With r²SCAN, we obtain for Au3NbTe4 (space group P-43m) (-2% biaxial strain in the (110) plane) a lowest optical phonon at the zone centre (negative if imaginary) of 34.30 cm⁻¹, a mean electronic relative permittivity of 10.09 and a long-wavelength refractive index (mean over directions) of 3.176.